1. an O vacancy in a stack of amorphous SiO2 between TaN(001) electrodes with 4.0 more O per nm², 2.0 Å from the electrode's outer plane at interface 2, at a site bonded to 1 Si + 1 Ta, 8.0×10¹³ per cm²: GGA-PBEsol (remark: one site in one model; in the electrode's N vacancy, the O ends in a void beside the site; not checked against measurements) reaction energy for O scavenging from this site by the electrode, interstitial incorporation in its interior (negative = exothermic) 4.70 eV, oxygen scavenging energy of this site, with the O filling an existing N vacancy of the electrode (negative = favorable) 4.14 eV